Simulation summary

r2SCAN+rVV10 gives the Ge_In defect in Mg2AgInTe4 (No. 121) (site fraction 1/4) a computed largest energy gap near the Fermi level of 0.634 eV and a computed energy gap between occupied and unoccupied states of 0.000 eV.

GW (G₀W₀@r2SCAN) gives H substituting for O (5-fold site) in YAlO3 (Pnma) (8.33% H) a computed largest energy gap near the Fermi level of 4.400 eV and a computed energy gap between occupied and unoccupied states of 1.865 eV.

DD-RSH-CAM gives the V_Sr× defect in Na2SrSnI6 (No. 146) (40 atoms per supercell) a computed largest energy gap near the Fermi level of 2.995 eV, a total magnetization of the cell of 2 μB and a maximum local spin moment of 0.166 μB.

HSE06 gives Sb substituting for Cd in Cu2CdSnTe4 (I-42m) (1 in 5) a computed largest energy gap near the Fermi level of 0.963 eV and a computed energy gap between occupied and unoccupied states of 0.000 eV.